compound	case	functional	remark	quadrupole coupling C_Q of ⁷¹Ga [MHz]
amorphous InGaZnO4 of low density (4.75 g/cm³)	Ga atom (bonded to 4 O at 1.81 to 1.90 Å), defect-free, quenched sample 7	LAK on r2SCAN geometries	such values missed their lab check; a learned potential made the glass	26.6